DFT results

| Compound | System | Functional | Remark | Result |
|---|---|---|---|---|
| reaction Mo(acac)* → Mo* + acac* on Mo(110) | acac: acetylacetonate | rev-vdW-DF2 | this method puts whole depositions too far uphill | reaction energy for separately adsorbed reactants and products -0.16 eV |
| Cl atom transfer from adsorbed SiHCl2 to the Si-terminated (112) surface of tetragonal WSi2, leaving SiHCl* | - | r2SCAN+rVV10//rev-vdW-DF2 | not checked against measurements | reaction energy for separately adsorbed reactants and products -0.52 eV |
| reaction TiCp2* → Ti(cyclo[CCHCHCHCH])(Cp)* + H* on N/Ti-terminated TiN(100) | - | optB88-vdW//rev-vdW-DF2 | this method puts whole depositions too far uphill | reaction energy for separately adsorbed reactants and products 0.23 eV |
| CH2NH* → CH2* + NH* over Ni-terminated δ-Ni2Si (100) (b < a < c) | - | optB88-vdW//rev-vdW-DF2 | not checked against measurements | reaction energy for separately adsorbed reactants and products 0.19 eV |
| reaction W(Cp)* + O* → W(cyclo[CCHCHCHCH])* + OH* on W(110) | - | rev-vdW-DF2 | this method puts whole depositions too far uphill | reaction energy for separately adsorbed reactants and products 0.89 eV |
| Y2Si2O7 in the amorphous state | reaction Si-O + H2O → Si-OH + H-O of one molecule with one Si-O bond, for cleavage of one typical Si–O bond of length 1.66 Å, Si center bound to 4 O, departing O bound to 1 Si and 2 Y, angles at O of 99° and 126° to the bond | r2SCAN+rVV10 | this method missed its lab check on reaction energies; a learned potential made the glass; other bonds change too; the search is unsure in glasses with a metal | reaction energy relative to the gas-phase molecule and the pristine glass (negative = exothermic) 0.64 eV |
| bare Ru(0001) | reaction [C2H3O2]* + TiCl4 → Cl* + [C2H3O2]TiCl3* at a full inhibitor layer of acetic acid (bound by AcOH → C2H3O2* + ½ H2; 7.6 per nm²), less one molecule per cell,, 1.57 nm² cell | rev-vdW-DF2//r2SCAN+rVV10 | not checked against measurements | reaction energy from the separated reactants to the adsorbed products -1.35 eV |
| the reaction SiCl2I2* → SiClI2* + Cl* on Si-terminated hexagonal MoSi2(10-11) | - | optB88-vdW//rev-vdW-DF2 | not checked against measurements; the surface itself rearranges | reaction energy for separately adsorbed reactants and products -1.10 eV |
| dissociation of adsorbed BH3 into adsorbed BH2 and H on F-precovered Ir(111) (13.6 F atoms per nm²) | A = 1.03 nm² | r2SCAN+rVV10//rev-vdW-DF2 | not checked against measurements | reaction energy for separately adsorbed reactants and products -1.55 eV |
| clean (001) surface of silicon with 2×1 periodicity | reaction H2Se(g) → SeH* + H* (dissociative adsorption) at the two atoms of one dimer (bare Si and bare Si), surface supercell of 2.36 nm² | r2SCAN+rVV10 | not checked against measurements | reaction energy relative to the separated reactants -2.76 eV |
| Ru(CH3CH(CH2)CH3)F4* + H* → RuF4* + CH3CH(CH3)CH3* on the Al-terminated RuAl(100) surface | - | r2SCAN+rVV10//rev-vdW-DF2 | this method puts whole depositions too far uphill | reaction energy for separately adsorbed reactants and products -0.54 eV |
| amorphous hydrogenated silicon carbonitride (a-SiCN:H) containing 21 at.% hydrogen (Si46N32C26H28 model) | reaction Si-C + H2O → Si-OH + H-C of one molecule with one Si-C bond, scission of a representative 1.9 Å bond, with 2 N and 2 C around the attacked silicon and 2 H and 2 Si around the leaving carbon, whose other bonds lie 107°, 110° and 112° from it | PBE0-D3(BJ) on r2SCAN+rVV10 geometries | the same calculation in r2SCAN+rVV10 missed its lab check on reaction energies; the glass is a bond-switching model; this glass's gap and easiest reactions may be those of defects | reaction energy relative to the gas-phase molecule and the pristine glass (negative = exothermic) -0.69 eV |